First-principles data

Compound; System; Theory; Remark; ⁷¹Ga C_Q [MHz]; Asymmetry ηQ of the quadrupole coupling tensor
low-density a-InGaZnO4 (ρ = 5.24 g/cm³); "Ga atom (bonded to 4 O; 3.85 Å from the defect) at interstitial H (charge -1; as H on metal; nearest metals Zn at 1.7 Å, Zn at 1.8 Å, Zn at 2.9 Å, In at 3.0 Å and Ga at 3.6 Å)"; DFT-r2SCAN; "such values missed their lab check; a learned potential made the glass; usually not the lowest form at this charge; includes a lasting rearrangement of the glass"; -27.5; 0.59